Simulation summary

* Ga1 In1 O4 Zn1 (space group R3m, no. 160), iron at an interstitial site (Fe_i), ordered structure, charge state +3, 5 unpaired electrons, free-carrier scattering neglected, defect concentration 1 × 10²⁰ cm⁻³: PBEsol (partly with r2SCAN force constants) + T-matrix and Boltzmann transport (remark: the same calculation in r2SCAN missed its lab check on dopants that give free carriers; the defect's scattering is probably a little low; leaves out scattering by the defect's spin or reorientation; the real, disordered material conducts heat much less well) 300 K lattice thermal conductivity k⊥c 15.7 W/mK, phonon thermal conductivity parallel to the c-axis at T = 300 K 13.5 W/mK